Computed values

[r2SCAN meta-GGA] LaAuZn2In(100) slab [I-4m2, #119], 4.4 Å thick film: work function Φ = 3.93 eV
[r2SCAN+D3(BJ)] TaSe2, two-dimensional (2D) nanosheet: work function Φ = 5.55 eV
[BLYP] Ta5WRu4(101) slab [P4/mmm, #123], 9.4 Å thick film: work function Φ = 3.56 eV
[DFT (PBEsol)] WCo2Ni(100) slab [I4/mmm, #139], 3.6 Å thick film: work function Φ = 4.99 eV
[r2SCAN meta-GGA] CoPt2Ni(11-20) slab [R-3m, #166], 4.0 Å thick film: work function Φ = 4.64 eV
[HSE06 hybrid DFT] Ta8Ru [I4/mmm], (100) surface, 9.7 Å film: work function Φ = 3.90 eV
[vdW-DF-cx] CaPdIn2, film with its surfaces parallel to the (001) planes, ca. 8 Å thick, outermost indium exchanged for aluminum: work function Φ = 4.05 eV
[DFT-LDA] PtPdTe3Se [P3m1, #156], two-dimensional (2D) nanosheet, thickness 1 layer (remark: doubtful): work function Φ = 5.22 eV
[DFT-LDA] Nb3Cr(110) slab [Fm-3m, #225], 4.5 Å thick film: work function Φ = 4.59 eV
[r2SCAN meta-GGA] La2Cu3Ga6(10-10) slab [P-62m, #189], 13.1 Å thick film (remark: doubtful: the cells may differ in a second way, such as a distortion that only some of them made, so their differences needn't come from the stated change): work function Φ = 3.49 eV
[mBEEF] Sc2HfIn(110) slab [P4/mmm, #123], 4.6 Å thick film: work function Φ = 3.73 eV
[DFT (PBEsol)] ThSb, film with its surfaces parallel to the (110) planes, ca. 11 Å thick: work function Φ = 3.57 eV
[DFT-LDA] In4Bi(001) slab [C2/m, #12], 5.5 Å thick film (remark: doubtful): work function Φ = 3.95 eV
[DFT (PBEsol)] BaPt4Si4(001) slab [I4/m, #87], 9.2 Å thick film: work function Φ = 4.34 eV
[HSE06 hybrid DFT] Ga6Se5S, Va(Ga)[0] (site 1 of 6) in a sheet, 36-site supercell (remark: doubtful): work function Φ = 6.21 eV
[r2SCAN meta-GGA] RhNiZn2(110) slab [Fm-3m, #225], 8.2 Å thick film: work function Φ = 4.70 eV